First-principles data

crystal  symmetry  case  method  remark  result
Ta2AlC  #194  gold interstitial migration  r2SCAN  -  Au magnetic moment at the saddle point 0 Bohr magnetons; saddle-point relaxation volume 15.6 Å3; shortest Au–Al separation in the transition-state geometry 2.32 Å; shortest Au–Ta separation in the transition-state geometry 2.62 Å
a 5-atom Re cluster on bare GaN(10-10)  -  unreacted with the surface  rev-vdW-DF2  the same calculation in r2SCAN+rVV10 missed its lab check; a larger cell may hold a lower, longer shape  relative energy of the upright or heaped isomer with respect to the flat-lying isomer 0.19 eV
reaction WH2Cp2(g) → W(s) + 5/3 CHCCHCHCCH(g) + 8/3 H2(g)  -  -  RPBE//rev-vdW-DF2  this method missed its lab check, putting depositions too far uphill  electronic contribution to the reaction energy 6.13 eV; reaction Gibbs energy at 200 °C with all gaseous species at partial pressures of 1 bar 2.87 eV; reaction Gibbs energy at 300 °C with all gaseous species at partial pressures of 1 bar 2.30 eV; reaction Gibbs energy at 400 °C with all gaseous species at partial pressures of 1 bar 1.72 eV
substitutional S–V_Ir pair diffusion along the Σ3 (111)[1-10] symmetric tilt grain boundary in CsCl-type IrAl  -  -  r2SCAN  not checked against measurements; a path might leave an antisite behind; a lower path may exist  migration energy barrier in the [1-10] direction 2.05 eV; migration energy barrier in the [11-2] direction 2.05 eV; migration barrier along the easiest direction, referenced to bulk -2.60 eV; migration barrier in the easiest direction minus the bulk's, plus the segregation energy -4.34 eV
amorphous ternary oxide containing indium and zinc in a mole ratio of 1 to 1  -  O atom (bonded to 2 In and 2 Zn; 3.38 Å from the defect) at interstitial H (charge -1; as a hydroxyl; nearest metals In at 2.2 Å, Zn at 2.3 Å, Zn at 2.3 Å, Zn at 2.5 Å and Zn at 2.8 Å)  LAK on r2SCAN geometries  such values missed their lab check; a learned potential made the glass; it may ionize in a larger cell; metals trap two of the electrons, and in HSE06 such forms are almost never as stable as charge +1  ¹⁷O QCC (C_Q) 3.02 MHz
adsorbate-free Ir(111)  -  surface Ir atom (bonded to 9 Ir, and to C of the adsorbate; 0.1 Å above the adsorbate-free surface's top heavy atom) beside the adsorbed product of the step Ru(EtCp)2 → Ru(EtCp)* + EtCp*, surface concentration Γ = 0.98 nm⁻²  RPBE ΔSCF on r2SCAN+rVV10 geometries  its lab check passed, but had no case like this; the product may have lower forms  binding energy of the Ir 4f7/2 photoemission line (zero at the Fermi level, calibrated using one measured line) 60.50 eV; Ir 4f7/2 CLS relative to the substrate component -0.31 eV
(0001)-oriented wurtzite-phase ZnO, surface-hydroxylated to 5.6 bridging OH groups/nm²  -  surface Zn atom (bonded to 3 O, and to F of the adsorbate; 1.5 Å below the adsorbate-free surface's top heavy atom) beside intact adsorbed BF3, surface concentration Γ = 0.92 nm⁻²  r2SCAN ΔSCF on r2SCAN+rVV10 geometries  its lab check passed, but had no case like this; the slab has an unscreened polarization field; the slab's own field lowers the top's lines by roughly 0.2 eV against the substrate's; its calibration, in a metal, may not carry over; a bond of the surface opens  Zn 2p3/2 core-level binding energy (CLBE, from the surface's pre-adsorption vacuum level, aligned to one measured peak) 1024.45 eV
hydroxylated monoclinic HfO2(-111) surface (2.3 terminal OH/nm², 2.3 bridging OH/nm²)  -  surface Hf atom (bonded to 6 O, and to O of the adsorbate; 1.8 Å below the adsorbate-free surface's top heavy atom; one of 3 alike) beside intact adsorbed Ti(OMe)4, surface concentration Γ = 0.76 nm⁻²  r2SCAN on r2SCAN+rVV10 geometries  a bond of the surface opens  Bader effective charge of hafnium in the ground state 2.66 e; Bader charge of Hf with the core hole (hole charge included) 2.81 e; spread of initial-state Hf 4f7/2 binding-energy shifts over like sites (maximum minus minimum) 0.18 eV
2-atom aluminum nucleus on the clean TiC(100) surface  -  most stable structure located, not reacted with the substrate  RPBE  the same calculation in r2SCAN+rVV10 missed its lab check  cluster binding energy per atom vs. separated adatoms on the surface (positive = bound) 0.18 eV; E_detach (one atom to an isolated adatom) 0.35 eV; formation energy per metal atom (reference: bulk metal) 0.72 eV; per-atom atomisation energy of the adsorbed cluster into gas-phase atoms, leaving the clean slab 2.44 eV
formation of SiH3SiH2* and H* from Si2H6* on the Co/Si-terminated CoSi(100) slab at an initial coverage of 13.7 Si* per nm²  -  slab area 1.17 × 10⁻¹⁴ cm² per cell  harmonic transition-state theory on r2SCAN+rVV10//rev-vdW-DF2  the same calculation in rev-vdW-DF2 missed its lab check on clean surfaces' barriers; the slab's lower magnetic state isn't used  log10 kf(200 °C) in s⁻¹ 7.3; log10 kf(300 °C) in s⁻¹ 8.1; log10 kf(400 °C) in s⁻¹ 8.6; log10 of the reverse rate constant in s⁻¹ at 300 °C, per site at unit coverages -0.9; log10 of the probability of reaction per surface impingement from the gas at 300 °C -3.8
gas-phase oxidative addition of HF to Rh(Me-amd)(CO)2 to give RhH(Me-amd)F(CO)2  -  Me-amd: N,N'-dimethylacetamidinate  r2SCAN-D4//ωB97X-D3(BJ)  the same calculation in ωB97M-V missed its lab check on activation energies  enthalpy of activation at 298 K (singlet pathway, from separated reactants) 123.8 kJ/mol
amorphous In-Ga-Zn oxide (In:Ga:Zn = 1:3:6)  -  Zn atom (bonded to 4 O; 3.68 Å from the defect) at an O vacancy holding one H (charge -1; as H on metal; the missing O was bonded to 1 Ga and 3 Zn; nearest metals Zn at 1.5 Å, Ga at 1.7 Å, Zn at 2.0 Å, Zn at 2.3 Å and Ga at 3.5 Å)  HSE06 on r2SCAN geometries  such values missed their lab check; a learned potential made the glass; metals trap two of the electrons, and in HSE06 such forms are almost never as stable as charge +1  ⁶⁷Zn C_Q 28.9 MHz
aluminum  #225  rhenium replacing aluminum at the 60-degree (1/2)⟨110⟩ dislocation, b = 1/2⟨110⟩, line direction ⟨110⟩, slip plane (111), defect spacing of 8.5 Å along the line  PBEsol  -  nearest-neighbor distance of Re at the dislocation core 2.63 Å; q_Löwdin(Re) at the dislocation core 0.05 e; distance r from the core center, most stable site 2.8 Å; ΔV/V (Voronoi) of its most favorable site in the clean core -2.3 %
monoclinic P21/c Hf0.5Zr0.5O2 co-doped with La (9.38%) and P (9.38%) on the cation sublattice  -  cell and ions relaxed to zero stress, single Hf13Zr13La3P3O64 SQS cell  HSE06  not checked against measurements  pseudocubic lattice parameter, shortest axis 5.167 Å; intermediate pseudo-cubic cell parameter 5.187 Å; long-axis lattice parameter of the pseudocubic cell 5.474 Å
vitreous WO3  -  reaction W-O + NH3 → W-NH2 + H-O of one molecule with one W-O bond, for one 1.94 Å W–O bond chosen for its low-energy transition state, attacked W coordinated by 5 O, leaving O by 2 W, W–O–W angle 105°  PBE0-D3(BJ) on r2SCAN+rVV10 geometries  not checked against measurements; a learned potential made the glass; other bonds change too; its cells are open ones, with large voids; the search is unsure in glasses with a metal; counted from a lower form of the glass  pre-reactive complex energy relative to the separated reactants (free molecule and empty glass) -1.78 eV
interstitial H near the interface of SiO2 on the polar faces of Al0.25Ga0.75N  -  3.6 Å into the amorphous SiO2 from interface 2, the N face, (000-1), of Al0.25Ga0.75N against SiO2, bonded to 1 O at charge +1, bonded to 1 Ga at charge -1, Fermi level at the VBM of Al0.25Ga0.75N, against H2 molecules  r2SCAN  one site in one model; includes a wider rearrangement of the stack; not checked against measurements  formation energy, charge state -1 2.91 eV